DFT results

crystal; space group; theory; result
monoclinic Cs₅Nb₁₂O₃₂; #10; r²SCAN; "mean surface energy of the equilibrium shape 0.31 J/m²; share of the equilibrium shape on its main form of face 67 %; flatness of the equilibrium shape 3.61; elongation of the equilibrium shape 1.06; sphericity of the equilibrium shape 0.67; formation energy of a 5 nm particle -2.761 eV per atom"
rhombohedral Cu₆MnHfSb₆F₄₂; #148; r²SCANh; calculated band gap 0.82 eV
orthorhombic InSe; #58; the study of doping limits (r²SCAN+rVV10, against HSE06's band edges); "p-type doping limit above the valence-band top -0.16 eV; n-type doping limit below the conduction-band bottom -0.47 eV"
tetragonal CuZn₂AlTe₄; #121; HSE06; calculated band gap 2.26 eV